A substitutional titanium impurity at the scandium site (Ti$_\text{Sc}$) in monoclinic O$_{4}$ScV (#15) (on 1 of 4 sublattice sites) was studied in PBEsol+DMFT, where its largest screened d-shell local moment in the paramagnetic phase equals 0.986 μB and its maximum equal-time d-shell moment equals 1.617 μB. Within PBEsol+DMFT, RuNi4 (Immm) is found to have a largest screened d-shell local moment in the paramagnetic phase of 0.233 μB, a maximum equal-time d-shell moment of 1.566 μB and a quasiparticle mass enhancement factor m*/m$_{b}$ of 1.742. The neutral tungsten vacancy (VW) in orthorhombic Pd$_{2}$W (#71) (27-atom simulation cell) was studied in PBEsol+DMFT, where its largest screened d-shell local moment in the paramagnetic phase equals 0.021 μB and its maximum equal-time d-shell moment equals 0.817 μB. Within PBEsol+DMFT, Fe substituting for Mn in YMn4Al8 (I4/mmm) (25% Fe) is found to have a largest screened d-shell local moment in the paramagnetic phase of 2.348 μB and a maximum equal-time d-shell moment of 2.822 μB. Within PBEsol+DMFT, a substitutional aluminum impurity at the molybdenum site (AlMo) in trigonal C$_{4}$MoNbSi$_{2}$ (#156) (on 1 of 4 sublattice sites) is found to have a largest screened d-shell local moment in the paramagnetic phase of 0.225 μB and a maximum equal-time d-shell moment of 1.744 μB. Within PBEsol+DMFT, N substituting for O (3-fold site) in MgRh2BiO6 (R3) (1 in 24) is found to have a largest screened d-shell local moment in the paramagnetic phase of 0.084 μB and a maximum equal-time d-shell moment of 1.273 μB. orthorhombic Co$_{2}$InNi$_{2}$Sb$_{2}$Sn (#25) was studied in PBEsol+DMFT, where its largest screened d-shell local moment in the paramagnetic phase equals 0.295 μB, its maximum equal-time d-shell moment equals 1.400 μB and its quasiparticle mass enhancement factor m*/m$_{b}$ equals 1.428. Mn2Fe2PtNi (Amm2) was studied in PBEsol+DMFT, where its largest screened d-shell local moment in the paramagnetic phase equals 2.145 μB, its maximum equal-time d-shell moment equals 2.829 μB and its quasiparticle mass enhancement factor m*/m$_{b}$ equals 3.489.